First-principles data

| Crystal | Space group | System | Functional | Result |
|---|---|---|---|---|
| GaHf$_{2}$Ti | P4/mmm, #123 | - | r2SCAN | D(E) averaged from about 0.2 eV below to about 0.2 eV above E$_{F}$ 0.836 states/eV per atom; direction-averaged Drude plasma frequency 3.696 eV; unscreened plasma energy in the basal plane 3.698 eV; unscreened plasma frequency along c 3.692 eV; directionally averaged resistivity–mean free path product 13.01 10⁻¹⁶ Ω m²; basal-plane ρλ 13.05 10⁻¹⁶ Ω m² |
| CsZn4BiAs2 | P4/mmm | -2% uniaxial strain along [001] | PBEsol+SOC | D(E) averaged from about 0.2 eV below to about 0.2 eV above E$_{F}$ 0.109 states/eV per atom |
| In$_{3}$SbP$_{3}$As | Amm2, #38 | using the In$_{3}$GaP$_{3}$As cell parameters | HSE06 | D(E) averaged from about 0.2 eV below to about 0.2 eV above E$_{F}$ 0.254 states/eV per atom |
| RhWZr$_{2}$ | P4/mmm, #123 | - | r2SCAN | D(E) averaged from about 0.2 eV below to about 0.2 eV above E$_{F}$ 0.629 states/eV per atom; Fermi-surface average of v$_{F}$ 3.975 10⁵ m/s; direction-averaged Drude plasma frequency 4.613 eV; unscreened plasma energy in the basal plane 4.831 eV; unscreened plasma frequency along c 4.143 eV; directionally averaged resistivity–mean free path product 12.51 10⁻¹⁶ Ω m² |
| NiTa$_{5}$ | C2/m, #12 | - | PBEsol | D(E) averaged from about 0.2 eV below to about 0.2 eV above E$_{F}$ 0.892 states/eV per atom; Voigt–Reuss–Hill shear modulus 63.18 GPa; VRH-averaged elastic modulus E 172.3 GPa; Poisson's ratio ν$_{H}$ in the Hill approximation 0.364; longitudinal acoustic velocity (polycrystalline average) 4.280 km s⁻¹; shear sound speed (polycrystalline) 1.980 km s⁻¹ |
| NbTe$_{2}$ | R3m, #160 | - | r2SCAN+D3(BJ) | D(E) averaged from about 0.2 eV below to about 0.2 eV above E$_{F}$ 0.925 states/eV per atom; Fermi-surface average of v$_{F}$ 2.618 10⁵ m/s |
| AuPd$_{2}$V | P4/mmm, #123 | uniaxial [100] strain of +1.5% | HISS+SOC | D(E) averaged from about 0.2 eV below to about 0.2 eV above E$_{F}$ 0.436 states/eV per atom; Fermi-surface average of v$_{F}$ 6.211 10⁵ m/s; strain energy per atom 1.002 meV/atom; uniaxial stress (tension positive) 1.606 GPa |
| CaScSe2 | P4/mmm | on the lattice of CaYSe2 | SG4 | D(E) averaged from about 0.2 eV below to about 0.2 eV above E$_{F}$ 0.445 states/eV per atom; Fermi-surface average of v$_{F}$ 5.297 10⁵ m/s |